formula, theory, remark, result
amorphous Sn80Zn12Al8 oxide, r2SCAN with HSE06's shift, a learned potential made the glass, calculated optical band gap (Tauc) 2.31 eV; real part of the refractive index at 633 nm 2.056
amorphous Zn72Sn28 oxide, r2SCAN, a learned potential made the glass, ε_s 14.2
glassy 19Nb2O5–8.3ZrO2–72.6TeO2 (mol%), r2SCAN+rVV10, a learned potential made the glass, density 5.092 g/cm^3; modulus of elasticity 49.7 GPa; mean cation coordination number 4.70; average nearest-neighbor bond length 1.971 angstrom; formation energy E_f -1.89 eV per atom
glassy 55.4SiO2–35.9MgO–8.7Y2O3 (mol%), HSE06, a learned potential made the glass, calculated E_g including tail states 5.60 eV
glassy La0.75Zr0.19Al0.06O0.7N0.597, r2SCAN+rVV10, a learned potential made the glass, density 5.917 g/cm^3; modulus of elasticity 80.4 GPa; mean cation coordination number 5.63; average nearest-neighbor bond length 2.402 angstrom; formation energy E_f -2.61 eV per atom
amorphous Si91H9 at 2.226 g/cm³, r2SCAN, a learned potential made the glass, ε_s 14.7
glassy 73.4SiO2–18.3Na2O–8.3ZrO2 (mol%), r2SCAN, a learned potential made the glass, ε_s 5.95
glassy 37Ta2O5–63BaO (mol%), r2SCAN, a learned potential made the glass, ε_s 13.8
amorphous In72Sn16Al12 oxide, r2SCAN+rVV10, a learned potential made the glass, density 6.557 g/cm^3; modulus of elasticity 116 GPa; mean cation coordination number 5.62; average nearest-neighbor bond length 2.114 angstrom; formation energy E_f -1.95 eV per atom
glassy Sb33Te67, r2SCAN+rVV10, a learned potential made the glass, modulus of elasticity 20.6 GPa; average coordination number 2.61; formation energy E_f 0.0198 eV per atom
glassy 59GeO2–41SiO2 (mol%), r2SCAN, a learned potential made the glass, ε_s 4.76
amorphous Ti32Ge31Nb26Ta11 oxide, r2SCAN with HSE06's shift, a learned potential made the glass, calculated optical band gap (Tauc) 4.40 eV; real part of the refractive index at 633 nm 2.092